Computed values

CHC(O)O* + O* → CC(O)O* + OH* step on the (100) surface of Rh; r2SCAN+rVV10//rev-vdW-DF2 (remark: the same calculation in rev-vdW-DF2 missed its lab check); activation barrier from the separately adsorbed reactants: 0.92 eV
reaction Ir(C2H4)2(acac)* + H* → Ir(C2H4)2* + Hacac* on Ir(211), Hacac: acetylacetone (enol), acac: acetylacetonate; optB88-vdW//rev-vdW-DF2 (remark: the same calculation in rev-vdW-DF2 missed its lab check; DFT didn't follow the whole path); activation barrier from the separately adsorbed reactants: 0.75 eV
the reaction N2H4* + F* → NH2NH* + HF* on Mo(321) precovered with 10.8 F per nm², 1.11 nm² cell; RPBE//rev-vdW-DF2 (remark: the layer rearranges into a higher form than its reference, and a lower one may exist); activation barrier from the separately adsorbed reactants: 0.98 eV